Simulation summary

* adsorbed HCl on Mo(110): rev-vdW-DF2 (remark: this method missed its lab check on binding energies; some starts fell apart, so it may be short-lived) adsorption free energy in the harmonic approximation at 200 °C and 10 Pa 0.60 eV, adsorption free energy in the harmonic approximation at 300 °C and 10 Pa 0.79 eV, adsorption free energy in the harmonic approximation at 400 °C and 10 Pa 0.98 eV